Simulation summary

crystal  space group  case  theory  result
Pd6Sb2P(10-10) surface  P-62m, no. 189  slab thickness = 6.0 Å  r2SCAN meta-GGA  average nearest-neighbor distance 2.516 angstrom; film thickness t from the outermost nuclear positions 4.179 angstrom; minimum atomic pair distance r_min 2.421 angstrom
Ga4BP5  R3m  (11-20) surface, 3.7 Å film  HSE06 hybrid DFT  average nearest-neighbor distance 2.162 angstrom; film thickness t from the outermost nuclear positions 2.491 angstrom; minimum atomic pair distance r_min 1.863 angstrom
SmNi2Si2(100) surface  I4/mmm, no. 139  slab thickness = 7.9 Å  DFT (PBEsol)  average nearest-neighbor distance 2.384 angstrom; film thickness t from the outermost nuclear positions 6.066 angstrom; minimum atomic pair distance r_min 2.219 angstrom
arsenic dioxide  Pnma, no. 62  isolated sheet, 2 ML  HSE06+D3  average nearest-neighbor distance 1.705 angstrom; separation of the outermost nuclei along the surface normal 10.02 angstrom; mean interlayer d-spacing 4.419 angstrom
Ta2WGe6(001) surface  C222, no. 21  slab thickness = 20.1 Å  r2SCAN meta-GGA  average nearest-neighbor distance 2.588 angstrom; film thickness t from the outermost nuclear positions 18.31 angstrom; minimum atomic pair distance r_min 2.517 angstrom
CoPt8  I4/mmm  (100) surface, 12.4 Å film  DFT (PBEsol)  average nearest-neighbor distance 2.662 angstrom; film thickness t from the outermost nuclear positions 10.80 angstrom; minimum atomic pair distance r_min 2.605 angstrom
Ru3Al2B2(100) surface  Cmmm, no. 65  slab thickness = 7.6 Å  r2SCAN meta-GGA  average nearest-neighbor distance 2.195 angstrom; film thickness t from the outermost nuclear positions 6.145 angstrom; minimum atomic pair distance r_min 1.818 angstrom
Mg2NiSi(11-20) surface  P63/mmc, no. 194  slab thickness = 8.2 Å  r2SCAN meta-GGA  average nearest-neighbor distance 2.500 angstrom; film thickness t from the outermost nuclear positions 6.697 angstrom; minimum atomic pair distance r_min 2.222 angstrom
EuIrSn2(001) surface  Cmcm, no. 63  slab thickness = 7.5 Å  DFT (PBEsol)  average nearest-neighbor distance 2.753 angstrom; film thickness t from the outermost nuclear positions 6.585 angstrom; minimum atomic pair distance r_min 2.662 angstrom
Cs2AgCl(001) surface  Cmcm, no. 63  slab thickness = 4.9 Å  r2SCAN meta-GGA  average nearest-neighbor distance 3.257 angstrom; film thickness t from the outermost nuclear positions 2.917 angstrom; minimum atomic pair distance r_min 2.895 angstrom
Li2CeN2  P-3m1  (10-11) surface, 10.7 Å film  r2SCAN meta-GGA  average nearest-neighbor distance 2.116 angstrom; film thickness t from the outermost nuclear positions 9.322 angstrom; minimum atomic pair distance r_min 2.050 angstrom
YFBr2  P63/mmc, no. 194  isolated sheet, 3 ML  HSE06+D3  average nearest-neighbor distance 2.636 angstrom; separation of the outermost nuclei along the surface normal 18.31 angstrom; mean interlayer d-spacing 7.231 angstrom
wolframite-type MgWO4  P2/c  (001) surface, 9.9 Å film  DFT (PBEsol)  average nearest-neighbor distance 1.853 angstrom; film thickness t from the outermost nuclear positions 9.332 angstrom; minimum atomic pair distance r_min 1.767 angstrom
Hf3PdNi2Al3(10-10) surface  P-62m, no. 189  slab thickness = 6.0 Å  r2SCAN meta-GGA  average nearest-neighbor distance 2.547 angstrom; film thickness t from the outermost nuclear positions 4.675 angstrom; minimum atomic pair distance r_min 2.491 angstrom
Ba2SrPd  Immm  (010) surface, 6.1 Å film  r2SCAN meta-GGA  average nearest-neighbor distance 3.021 angstrom; film thickness t from the outermost nuclear positions 3.179 angstrom; minimum atomic pair distance r_min 2.909 angstrom
Zr2Zn3(001) surface  Cmcm, no. 63  slab thickness = 8.4 Å  r2SCAN meta-GGA  average nearest-neighbor distance 2.644 angstrom; film thickness t from the outermost nuclear positions 6.563 angstrom; minimum atomic pair distance r_min 2.403 angstrom
Y2Hf2Ir3(10-11) surface  R-3m, no. 166  slab thickness = 7.8 Å  r2SCAN meta-GGA  average nearest-neighbor distance 2.689 angstrom; film thickness t from the outermost nuclear positions 6.484 angstrom; minimum atomic pair distance r_min 2.621 angstrom
ordered PbSe0.5Te0.5(11-20) surface  R3m, no. 160  slab thickness = 8.7 Å  HSE06 hybrid DFT  average nearest-neighbor distance 2.897 angstrom; film thickness t from the outermost nuclear positions 6.729 angstrom; minimum atomic pair distance r_min 2.754 angstrom
MgNiN(110) surface  P4/mmm, no. 123  slab thickness = 8.8 Å  DFT (PBEsol)  average nearest-neighbor distance 1.905 angstrom; film thickness t from the outermost nuclear positions 6.795 angstrom; minimum atomic pair distance r_min 1.770 angstrom
MgHf2Ni2(100) surface  P4/mbm, no. 127  slab thickness = 3.6 Å  r2SCAN meta-GGA  average nearest-neighbor distance 2.498 angstrom; film thickness t from the outermost nuclear positions 2.307 angstrom; minimum atomic pair distance r_min 2.467 angstrom
RuFeIr4  Pmmm  (110) surface, 8.7 Å film  DFT (PBEsol)  average nearest-neighbor distance 2.609 angstrom; film thickness t from the outermost nuclear positions 6.462 angstrom; minimum atomic pair distance r_min 2.581 angstrom
CaY2Ru  P4/mmm  (110) surface, 9.6 Å film  r2SCAN meta-GGA  average nearest-neighbor distance 3.015 angstrom; film thickness t from the outermost nuclear positions 8.201 angstrom; minimum atomic pair distance r_min 2.716 angstrom
Ti6Ta2Mo(11-20) surface  P-3, no. 147  slab thickness = 7.8 Å  r2SCAN meta-GGA  average nearest-neighbor distance 2.643 angstrom; film thickness t from the outermost nuclear positions 6.457 angstrom; minimum atomic pair distance r_min 2.576 angstrom
cadmium monosulfide(110) surface  P42/mnm, no. 136  slab thickness = 7.5 Å  r2SCAN meta-GGA  average nearest-neighbor distance 2.396 angstrom; film thickness t from the outermost nuclear positions 6.490 angstrom; minimum atomic pair distance r_min 2.367 angstrom
Co2AgAl4(11-20) surface  R3m, no. 160  slab thickness = 5.6 Å  DFT (PBEsol)  average nearest-neighbor distance 2.440 angstrom; film thickness t from the outermost nuclear positions 4.396 angstrom; minimum atomic pair distance r_min 2.304 angstrom
Au4In2Sb(11-20) surface  R-3m, no. 166  slab thickness = 3.6 Å  DFT (PBEsol)  average nearest-neighbor distance 2.717 angstrom; film thickness t from the outermost nuclear positions 2.956 angstrom; minimum atomic pair distance r_min 2.690 angstrom
Sc4AuGa3  P4/mmm  (110) surface, 9.4 Å film  r2SCAN meta-GGA  average nearest-neighbor distance 2.848 angstrom; film thickness t from the outermost nuclear positions 7.425 angstrom; minimum atomic pair distance r_min 2.753 angstrom
Cs2PtHgBr6(100) surface  I4/mmm, no. 139  slab thickness = 15.6 Å  r2SCAN meta-GGA  average nearest-neighbor distance 2.732 angstrom; film thickness t from the outermost nuclear positions 15.10 angstrom; minimum atomic pair distance r_min 2.445 angstrom
Pd4Au4Bi(100) surface  I4/mmm, no. 139  slab thickness = 8.7 Å  r2SCAN meta-GGA  average nearest-neighbor distance 2.788 angstrom; film thickness t from the outermost nuclear positions 7.027 angstrom; minimum atomic pair distance r_min 2.764 angstrom
Ca3Pt2Au(100) surface  Cmmm, no. 65  slab thickness = 7.4 Å  r2SCAN meta-GGA  average nearest-neighbor distance 2.958 angstrom; film thickness t from the outermost nuclear positions 5.269 angstrom; minimum atomic pair distance r_min 2.897 angstrom
CePd2Si2  -  (100) film, about 8 Å thick, with Sr for the outermost Ce  DFT (PBEsol)  average nearest-neighbor distance 2.528 angstrom; separation of the outermost nuclei along the surface normal 6.550 angstrom; nearest-neighbor distance between a substituted site and the rest of the film 3.287 angstrom
Ta2NbMo5(100) surface  I4/mmm, no. 139  slab thickness = 9.0 Å  r2SCAN meta-GGA  average nearest-neighbor distance 2.692 angstrom; film thickness t from the outermost nuclear positions 6.786 angstrom; minimum atomic pair distance r_min 2.625 angstrom